First-principles data

CdHg3SSeTe2 (space group Cm) by DFT-PBEsol => G_VRH 13.64 GPa, polycrystalline Young's modulus (Hill) 37.35 GPa, Poisson's ratio from the Hill-averaged bulk and shear moduli 0.369, longitudinal wave speed c_L in a polycrystal 2.990 km s⁻¹, aggregate shear-wave velocity V_S 1.362 km s⁻¹, elastic-constant Debye temperature T_D 146.3 K
ordered ZnS0.5Se0.25Te0.25 (space group I-42m) by DFT-HSE06 => calculated min. direct gap 2.305 eV